trigonal Bi$_{8}$HgGe$_{7}$Se$_{20}$ (#156) by r²SCAN+rVV10 → D$_{calc}$ 7.04 g cm⁻³, E$_{compound}$ − E$_{competing}$ phases 45 meV/atom, energy of cohesion 3.19 eV atom⁻¹